Calculated properties

When the etch step *TiBr2 + HBr(g) → *TiBr2-Br + H (on 1 O), where Br is shared with Ti (HBr splitting its H-Br bond; once the site has reacted with 2 HBr) on bare anatase TiO2(001) surface (1.28 nm² supercell) is calculated with r2SCAN+rVV10 (remark: the reference surface relaxed to a lower form; the surface is metastable, as it has a lower form), the r(Ti–Br) for the newly formed bond, product is 2.74 Å.